Calculated properties

[DFT-LDA] ReSSe (space group P-3m1, no. 164) (remark: doubtful: it includes the strain energy of another functional's geometry): formation energy = -0.30 eV/atom
[revTPSS] HfZrN2 (space group P4/mmm, no. 123): volume = 11.8 Å³/atom
[PBE+D3(BJ)] TiS3 (space group P21/m), sheet, 2 layers: cleavage energy = 0.47 J/m2
[r2SCAN+rVV10] Si5C(100) (space group I-4m2, no. 119), 7.1 Å film, hydrogen-capped: electron affinity = 3.86 eV
[MEAM (force field)] hcp cobalt metal(0001) (space group P63/mmc, no. 194), 18.1 Å film: surface energy = 2.10 J/m2 [lab value: Co (β (HCP), P63/mmc): mean surface energy = 2.1 J/m²]
[PW91] CaF2 (space group Pnma), neutral F vacancy (3-fold site), 24-atom cell: net spin moment of the cell = 1 μB, largest spin moment on one atom = 0.202 μB
[DFT-LDA] TiS2 (titanium disulphide) (space group P-3m1, no. 164), two-dimensional (2D) nanosheet, 4 layers: density of states within about 0.2 eV of the Fermi level = 0.193 states/eV per atom
[PET-OMat-S (machine-learned potential)] TaN (space group P63/mmc), (10-10) surface, 7.6 Å film: surface energy = 1.68 J/m2
[GGA-PBE] B27 titanium monosilicide(001), 4.9 Å film: surface energy = 2.39 J/m2
[GGA-PBEsol] VAuZn2(110) (space group P4/mmm, no. 123), 7.7 Å film: mean distance to the nearest neighbour = 2.620 Å, distance between the film's outermost nuclei = 6.109 Å, shortest distance between two atoms = 2.523 Å
[rVV10] VSnS4 (space group C2/m, no. 12), two-dimensional (2D) nanosheet, 1 layer: mean distance to the nearest neighbour = 2.444 Å, height between the outermost atoms = 2.899 Å, lattice constant a = 3.503 Å, lattice constant b = 6.334 Å
[DFT-LDA] InBP2 (space group R3m), (11-20) surface, 5.4 Å film: ionization potential = 4.49 eV
[GGA-PBE] AlIn2GaAs2Sb2 (space group Pmm2, no. 25), neutral aluminum-on-indium antisite defect, 32-atom cell, from the pure elements (remark: doubtful: it includes the strain energy of another functional's geometry): formation energy = -0.45 eV
[GGA-PBE] Pr2Ni2I (space group P63/mmc): volume = 25.6 Å³/atom
[r2SCAN meta-GGA] rock salt caesium fluoride, neutral fluorine self-interstitial, 32-atom cell: largest shift of a host atom = 0.226 Å
[HSE06@PBE] wurtzite carborundum: calculated widest gap near the Fermi level = 3.223 eV, calculated gap between filled and empty levels = 3.223 eV [lab value: band gap = 3.2 eV (2H)]